Q: What does rev-vdW-DF2 give for the reaction CH2CHCH2* → CH2CHCH* + H* on Co/Si-terminated CoSi2(110)?
A: The TS C···H distance (bond cleavage) is 1.18 angstrom, the ν_imag of the transition state (magnitude, slab frozen) is 256 cm-1, the net Bader charge of the adsorbate at the transition state is -1.28 e and the E_ZPE(TS) − E_ZPE(IS) is -0.09 eV.

Task: estimate the rev-vdW-DF2 result for hfac ligand decomposition on Ir(100) (hfac* → CF₃C(O)CC(CF₃)O* + H*) (hfac: hexafluoroacetylacetonate).
Answer: TS C···H distance (bond cleavage) 1.36 angstrom, ν_imag of the transition state (magnitude, slab frozen) 634 cm-1, net Bader charge of the adsorbate at the transition state -1.11 e and E_ZPE(TS) − E_ZPE(IS) -0.16 eV